Calculations on Zn/graphene (single adatom) with r²SCAN+rVV10 yield a distance to the nearest C atom (at the easiest hop's saddle) of 3.40 Å, a height above the clean surface's outermost atom (at the easiest hop's saddle) of 3.33 Å, a Bader charge (at the easiest hop's saddle) of 0.02 e and a magnitude of its Hirshfeld spin moment (at the easiest hop's saddle) of 0.00 μB.
Calculations on a single Ru atom adsorbed on the Cu(100) surface at 1/4 ML C coverage with r²SCAN+rVV10 (remark: the added element's arrangement is assumed) yield a distance to the nearest C atom (at the easiest hop's saddle) of 1.87 Å, a height above the clean surface's outermost atom (at the easiest hop's saddle) of 1.35 Å, a Bader charge (at the easiest hop's saddle) of 0.44 e and a magnitude of its Hirshfeld spin moment (at the easiest hop's saddle) of 0.62 μB.
Calculations on a single Cu adatom on Rh(111) with a quarter monolayer of C with DFT-PBEsol (remark: the added element's arrangement is assumed) yield a distance to the nearest C atom (at its lowest site) of 1.90 Å, a height above the clean surface's outermost atom (at its lowest site) of 0.93 Å, a Bader charge (at its lowest site) of 0.41 e and a magnitude of its Hirshfeld spin moment (at its lowest site) of 0.00 μB.
Calculations on a single Cu adatom on clean TaC(100) with r²SCAN+rVV10 yield a distance to the nearest C atom (at its lowest site) of 1.92 Å, a height above the clean surface's outermost atom (at its lowest site) of 1.78 Å, a Bader charge (at its lowest site) of -0.10 e and a magnitude of its Hirshfeld spin moment (at its lowest site) of 0.00 μB.